First-principles data

[r2SCAN] interstitial H in amorphous Ga-Zn oxide (Ga:Zn = 1:2), 156-atom sample no. 4 (remark: a learned potential made the glass; not checked against measurements; the RPA puts such levels lower in energy): (+1/-1) transition level below the conduction band minimum (most stable site for each charge state, hydride only for charge -1) = -0.70 eV, trap depth below EC of the (+1/-1) level, with the energetically preferred site taken for each charge = -0.70 eV
[B3LYP-D4/C-PCM with no outer waters] [Co(C6H5O)(H2O)5]⁺ in aqueous solution, octahedral, quartet, ligand bound by 1 phenolic O; ligand, in any protonation state: phenolate: bond length from Co to the ligand's phenolic O = 1.963 Å, min. Co–water bond length = 2.136 Å, longest Co–OH2 bond length = 2.178 Å
[r2SCAN+rVV10] AlMe2F adsorbed on α-cristobalite SiO2(101) with 4.9 single silanols per nm², coverage 0.61 per nm², intact: adsorbate net charge from Bader analysis = 0.03 e, E_vac(after adsorption) − E_vac(before adsorption) = 0.12 eV
[r2SCAN] Ti-doped polar orthorhombic ZrO2 (Pca2₁) with Ti on 3.12% of cation sites, zero stress, single Zr31TiO64 SQS cell, homogeneous polarization switching with polar and spacer layers interchanged (remark: not checked against measurements): energy of the polarization-reversed state with respect to the starting state, for a fixed dopant arrangement = 0.0 meV per formula unit, half of the polarisation reversal 2P_s along the c-axis = 50.5 μC/cm2
[HSE06] diamond cubic silicon, point defect La_i, lowest-energy state along the hop path (remark: the same calculation in r2SCAN missed its lab check): one third of the trace of the isotropic elastic dipole tensor, Tr(P)/3, in the +3 charge state with the Fermi energy at the valence-band edge (positive if the defect expands the lattice) = 23.5 eV
[r2SCAN] β-Si3N4 (P63/m), Au on Si's site, in its lowest form at each charge (remark: not checked against measurements): minimum principal component of the elastic dipole tensor, charge state -3, Fermi level at the valence band maximum (positive for expansion) = 12.9 eV, intermediate principal value of the elastic dipole tensor (positive = expansive) for charge state -3, Fermi level at the VBM = 23.8 eV, P1 in the -3 charge state for EF = Ev (elastic dipole principal values ordered P1 ≥ P2 ≥ P3, positive for dilatation of the crystal) = 29.3 eV
[HSE06 (relaxed in HSE06)] one added water molecule (whole or as two hydroxyls) in amorphous In-Zn oxide (In:Zn = 2:1), at a site beside a void where it rests at charge 0 as two hydroxyls, with O bonded to Zn at 2.05 Å, In at 2.16 Å, In at 2.22 Å, and O bonded to Zn at 1.93 Å, In at 2.12 Å, Fermi level at the conduction band minimum, against water vapour (remark: a learned potential made the glass; not checked against measurements, and a related check on crystals missed; without dispersion; one site in one model; the glass itself moved as HSE06 relaxed it): formation energy of the defect in the 0 charge state = -0.88 eV
[r2SCAN with semicore states] amorphous InGaZnO4 cooled from the melt at 3 K/ps, O atom (bonded to 2 In and 2 Zn at 2.02 to 2.20 Å), defect-free, melt-quenched sample 3 (remark: such values missed their lab check; a learned potential made the glass): ¹⁷O quadrupolar coupling constant C_Q = 1.44 MHz
[r2SCAN+rVV10 on rescaled rev-vdW-DF2 geometries] outward hopping of atomic H at the Rh(110) facet, 1.6 at./nm² of H, subsurface-to-surface migration between the most stable sites, starting depth up to 2.15 Å: overall activation energy (no ZPE) = 0.03 eV
[rev-vdW-DF2//r2SCAN+rVV10] otherwise adsorbate-free Ge(001)-(2×1) capped by one monolayer of Si, reaction Cl* + H* → HCl(g) (recombinative desorption) at the two atoms of one dimer (Si-Cl and Si-H), surface supercell of 2.56 nm² (remark: r2SCAN+rVV10 missed its lab check on barriers; no saddle was found): forward reaction barrier, Ea,fwd = 2.62 eV
[r2SCAN+rVV10] Ru_4 cluster on 1L-WSe2, best structure from the search, no reaction with the substrate (remark: this method missed its lab check; rests on an intact structure that is metastable against reacting with the surface): dissociation energy into adsorbed 2-atom and 2-atom clusters = 3.58 eV
[LDA on r2SCAN geometries] cubic zinc telluride (ZnTe) (F-43m), (111) coherent twin boundary, twinned by rotation, not reflection, normal strain −3%, stress held constant and its work counted: electron potential-energy step across the fault, towards the cation face = -0.018 eV
[HSE06] zinc-blende boron phosphide (F-43m), point defect W_B (remark: spin-orbit coupling matters here, and is left out; less sure for a partly filled d or f shell): (+/0) CTL above the VBM = 0.82 eV, (+/0) CTL below the CBM = 1.15 eV, (0/-) CTL above the VBM = 1.48 eV, (0/-) CTL below the CBM = 0.48 eV
[HSE06] substitutional N on a threefold-coordinated Si site with three Si neighbors near the HfO2/Si(001) interface, 0.7 Å above the lower Si(001)/HfO2 interface, in the Si, interface 2 (remark: one site in one model; one charge is only metastable; its depth differs with its charge; this method missed its lab check): ε(0/-1) − E_VBM, Si = 1.73 eV, ε(0/-2) − E_VBM, Si = 1.28 eV
[scalar-relativistic ωB97M-V] an isolated pair of neutral K and Bi atoms, lowest electronic state found, relative to the separate atoms (remark: not checked against measurements; lacks spin-orbit coupling, which matters here): interaction potential at an internuclear distance of 1.1 Å = 136.9 eV, interaction potential at an internuclear distance of 1.2 Å = 94.54 eV, interaction potential at an internuclear distance of 1.3 Å = 65.59 eV, interaction potential at an internuclear distance of 1.4 Å = 45.55 eV, interaction potential at an internuclear distance of 1.5 Å = 31.66 eV, interaction potential at an internuclear distance of 1.6 Å = 22.05 eV
[PBE0-D3(BJ)//ωB97X-D3(BJ)] gas-phase dissociative ionization e⁻ + MoEtCl4 → MoCl4 + C2H5⁺ + 2 e⁻ (remark: not checked against measurements): minimum energy thermochemically required for the reaction at 0 K = 9.07 eV
[LAK ΔSCF on r2SCAN geometries] non-crystalline In–Ga–Zn oxide with [In]:[Ga]:[Zn] = 1:1:2, O atom (of a hydroxyl; neighbours Zn at 1.93 Å (which has 4 O), Zn at 2.05 Å (5 O), Zn at 2.06 Å (4 O); H at 0.984 Å; 0.98 Å from the defect) at interstitial H (charge +1; as a hydroxyl; nearest metals Zn at 2.3 Å, Zn at 2.6 Å, Zn at 2.6 Å, In at 2.7 Å and In at 2.8 Å) (remark: a learned potential made the glass; without the cell's charged background, about 0.2 eV higher per unit of positive charge): O 1s XPS binding energy shift vs. the mean over O atoms in the defect-free film = 1.37 eV
[rev-vdW-DF2] cyclo[CCCCHCH(O)CH]_ads → cyclo[CCCCCH(O)CH]_ads + H_ads at the molybdenum (110) surface (remark: not checked against measurements): reaction energy at infinite separation of the adsorbed species = -0.18 eV
[r2SCAN+rVV10] Pt(111) whose terrace holds 8.4 F atoms per nm², etch step *PtF3 + *F → PtF4(g) (the Pt is an adatom, and takes F from the terrace), cell area 1.07 nm² (remark: its electronic state is in doubt; the open-shell product is less sure): ΔE_ZPE for the reaction to the separated products = -0.02 eV
[PBE0-D3(BJ)/SMD//B3LYP-D4] H2SO4-assisted hydrolysis of the Si–O bond in the SiO2 cluster model Si(OSiH3)F2-OSiH3 in aqueous solution, with 3 extra water molecules treated explicitly, 1 mol L⁻¹ preassembled etchant, via an associative pathway (remark: this method missed its lab check): reactant-complex free energy at 25 °C, referenced to the free reactants = 34.8 kJ/mol, Gibbs free energy of the first transition state (Si-O bond formation) relative to the separated reactants at 25 °C = 60.7 kJ/mol, free-energy difference at 25 °C (first intermediate, an adduct, minus separated reactants) = 50.8 kJ/mol, Gibbs free energy of TS2 (2 H transfers) relative to the separated reactants at 25 °C = 53.8 kJ/mol, second-intermediate free energy referenced to the free reactants (adduct, 25 °C) = 52.8 kJ/mol, TS3 free energy vs. free reactants (Si-O bond rupture, 25 °C) = 64.4 kJ/mol
[rev-vdW-DF2] CH3C/Ru(10-11) adsorption system (remark: this method missed its lab check): ΔEf [CH4(g)/H2(g) reference] = 0.43 eV
[scalar-relativistic CCSD(T)] isolated neutral Ni–Ge atom pair, pair energy minus the sum of the isolated-atom energies, lowest state found (remark: not checked against measurements; less sure, as one determinant describes the pair poorly): interaction potential at an internuclear distance of 1 Å = 95.60 eV, interaction potential at an internuclear distance of 2 Å = -2.313 eV
[HSE06] Pb substitutional at the In site of freestanding single-layer InSe (remark: such sites, shapes and spins missed their lab check): total spin moment, charge state -1 = 0.0 μB, d(Pb–Se) to the nearest neighbour at q = -1 = 2.91 Å, net Bader charge of Pb in the -1 charge state = 0.74 e
[RPBE//rev-vdW-DF2] formation of cyclo[CH(SiI)CHCHCHCH]* and I* from cyclo[CH(SiI2)CHCHCHCH]* on the Si termination of MnP-type RhSi(011) (lattice constants b < a < c) (remark: the top lies below the separated reactants or products): activation energy from the adsorbed reactant = 0.06 eV
[ωB97M-V without VV10//ωB97X-D3(BJ)] gaseous HfCl3(OAc), name: (acetato)trichlorohafnium: permanent dipole moment = 4.67 D
[r2SCAN+rVV10] t-phase (P42/nmc) Hf0.5Zr0.5O2 with Al and Y dopants on 6.25% and 6.25% of the cation sites and compensating vacancies on 3.12% of the O sublattice, cell and ions relaxed to zero stress, single Hf14Zr14Al2Y2O62 SQS cell (remark: this method missed its lab check; the tetragonal cell is distorted, and is tetragonal only on average): total energy difference with respect to the polar Pca2_1 polymorph = -53.0 meV per formula unit
[r2SCAN] layered hexagonal phase of GaN containing zinc at 12.5% and hafnium at 12.5% of the cation sites, constrained to stay flat, cell and ions relaxed to zero stress, single Ga36Zn6Hf6N48 SQS cell (remark: the same calculation in HSE06 missed its lab check): calculated E_gap (counting any defect levels) = 1.32 eV
[r2SCAN with semicore states] non-crystalline In–Ga–Zn oxide with [In]:[Ga]:[Zn] = 2:2:1, Zn atom (bonded to 4 O at 1.95 to 2.05 Å), defect-free, melt-quenched sample 8 (remark: such values missed their lab check; a learned potential made the glass): ⁶⁷Zn NQCC (C_Q) = -12.6 MHz
[r2SCAN+rVV10//rev-vdW-DF2] cleavage of hydrogen from surface-bound CH3N(CH2)CHCH(CH3)O, with CH3CH(O)CHN(CH2)CH2 and H both staying adsorbed, on NiSi2(111) terminated by silicon (remark: the same calculation in rev-vdW-DF2 missed its lab check; the barrier may be too low, as DFT didn't follow the whole path): activation energy from the adsorbed reactant = 0.83 eV
[r2SCAN with HSE06 band edges] monoclinic ordered Ga0.125Al0.875N (Cm), point defect B_i, ordered phase of the alloy (remark: a lower state may be missing; an unsure finite-size correction): ZPL (e⁻ capture at q = +3) = 2.90 eV, Franck–Condon relaxation energy on electron trapping by the +3 charge state = 1.06 eV, average phonon energy for electron capture in charge state +3 = 71 meV, Huang–Rhys factor (lower bound) for electron capture in the +3 charge state = 15.0, classical ΔEb for nonradiative electron capture at charge +3 = 0.80 eV, PL FWHM (300 K, electron capture, initial charge +3) = 0.69 eV
[rev-vdW-DF2] adsorbed Cl atom on the Pd(100) surface, 1.6 chlorine atoms per square nanometre, energetically most favourable site: vertical offset of Cl above the highest atoms of the clean substrate = 1.54 Å, minimum Cl–Pd interatomic distance = 2.52 Å, Bader effective charge of Cl = -0.35 e
[r2SCAN+rVV10] amorphous HfO2 with 6.7 OH per nm², reaction [C6H6N]* + MoCl5 → Cl* + [C6H6N]MoCl4 at a full inhibitor layer of aniline (bound by aniline + OH* → C6H6N* + H2O; 4.2 per nm²), less one molecule per cell,, 1.19 nm² cell (remark: one patch of a glass that a learned potential made): reacting Mo-N distance at the transition state = 2.97 Å, reacting Cl-Hf distance at the transition state = 2.75 Å, reacting Mo-Cl distance at the transition state = 2.50 Å, reacting N-Hf distance at the transition state = 2.18 Å